Simulation summary

the second transition state for cleavage of the Si–Ge bond in the SiGe cluster model Si(OH)F2-GeH3 by HF2⁻ in water (3 further explicit waters, etchant at 1 mol/L, associative path; at this point: Si-F forms and 4 H transfers) was studied in B3LYP-D4/C-PCM, where its Si–Ge distance to the leaving group equals 2.440 angstrom, its absolute value of the imaginary frequency equals 201 1/cm, its length of the forming Si–F bond equals 2.189 angstrom and its ∠(forming bond, bond to LG) equals 87 °.
the second intermediate in the aqueous cleavage of the Si-Ge bond of SiF3-Ge(GeH3)3 (a cluster model of SiGe) by OH⁻ (3 further explicit waters, etchant at 1 mol/L, associative path; at this point: with the bond broken and a new group on the center) was studied in B3LYP-D4/C-PCM, where its Si–Ge distance to the leaving group equals 4.074 angstrom, its interatomic distance between Si and O in the new bond equals 1.581 angstrom and its angle between the newly formed bond and the leaving-group bond equals 80 °.
Within B3LYP-D4/C-PCM, the first intermediate in the cleavage of the Si–Ge bond of the SiGe cluster model Si(OH)3-Ge(GeH3)3 by HF2⁻ in water (3 further explicit waters, etchant at 1 mol/L, associative path; at this point: adduct) is found to have a Si–Ge distance to the leaving group of 2.409 angstrom, an interatomic distance between Si and F in the new bond of 1.811 angstrom and an angle between the newly formed bond and the leaving-group bond of 87 °.
Within B3LYP-D4/C-PCM, the 2nd intermediate in Si-Ge cleavage with OH⁻(aq) as the etching species and the Si(GeH3)(OH)2-GeH3 cluster standing in for SiGe (2 further explicit waters, etchant at 1 mol/L, associative path; at this point: with the bond broken and a new group on the center) is found to have a Si–Ge distance to the leaving group of 4.270 angstrom.
Within B3LYP-D4/C-PCM, TS1 for aqueous NH3-assisted Si–Ge hydrolysis of the SiGe model cluster SiH2(OH)-GeH3 (3 further explicit waters, etchant at 1 mol/L, associative path; at this point: Si-O forms and H transfer) is found to have a Si–Ge distance to the leaving group of 2.402 angstrom, an absolute value of the imaginary frequency of 812 1/cm, a length of the forming Si–O bond of 2.030 angstrom and a ∠(forming bond, bond to LG) of 87 °.
the second activated complex formed as HF splits the silicon–germanium bond of Si(GeH3)(OH)2-GeH3 (a cluster mimicking SiGe) in aqueous solution (4 further explicit waters, etchant at 1 mol/L, associative path; at this point: Si-Ge breaks) was studied in B3LYP-D4/C-PCM, where its Si–Ge distance to the leaving group equals 3.089 angstrom and its absolute value of the imaginary frequency equals 81 1/cm.
Within B3LYP-D4/C-PCM, TS1 for aqueous H3PO4-assisted Si–Ge hydrolysis of the SiGe model cluster SiH2(OH)-GeH3 (3 further explicit waters, etchant at 1 mol/L, direct path with no adduct; at this point: Si-O forms, Si-Ge breaks and 2 H transfers) is found to have a Si–Ge distance to the leaving group of 3.076 angstrom, an absolute value of the imaginary frequency of 85 1/cm, a length of the forming Si–O bond of 1.700 angstrom and a ∠(forming bond, bond to LG) of 177 °.
the third transition state for cleavage of the Si–Ge bond in the SiGe cluster model Si(OH)3-Ge(GeH3)3 by OH⁻ in aqueous solution (3 further explicit waters, etchant at 1 mol/L, associative path; at this point: H transfer) was studied in B3LYP-D4/C-PCM, where its Si–Ge distance to the leaving group equals 3.968 angstrom and its absolute value of the imaginary frequency equals 1340 1/cm.
the second transition state in the aqueous cleavage of the Si-Ge bond of Si(OH)F2-GeH3 (a cluster model of SiGe) by HF (3 further explicit waters, etchant at 1 mol/L, associative path; at this point: Si-Ge breaks and 2 H transfers) was studied in B3LYP-D4/C-PCM, where its Si–Ge distance to the leaving group equals 3.261 angstrom and its absolute value of the imaginary frequency equals 152 1/cm.
the Si-Ge bond oxidation intermediate of SiH2(GeH3)-GeH3 (cluster model of SiGe) with H2O2 in aqueous solution (6 further explicit waters, etchant at 1 mol/L, multistep oxidation; at this point: adduct) was studied in B3LYP-D4/C-PCM, where its Si–Ge distance to the leaving group equals 2.409 angstrom, its interatomic distance between Si and O in the new bond equals 1.940 angstrom and its angle between the newly formed bond and the leaving-group bond equals 85 °.
the intermediate in the aqueous oxidation of the Si-Ge bond of Si(OH)2-Ge on an edge of a ten-atom cage cut from silicon and capped with H, as on a (100) face, with Si elsewhere (a cluster model of SiGe) by peracetic acid (3 further explicit waters, etchant at 1 mol/L, multistep oxidation; at this point: adduct) was studied in B3LYP-D4/C-PCM, where its Si–Ge distance to the leaving group equals 2.454 angstrom.
the second activated complex formed as HF acts with H3O⁺ to break the Si–Ge bond of SiH2(OH)-GeH3 (a cluster mimicking SiGe) in aqueous solution (3 further explicit waters, etchant at 1 mol/L, its parts already together, associative path; at this point: Si-Ge breaks and 2 H transfers) was studied in B3LYP-D4/C-PCM, where its Si–Ge distance to the leaving group equals 3.151 angstrom and its absolute value of the imaginary frequency equals 56 1/cm.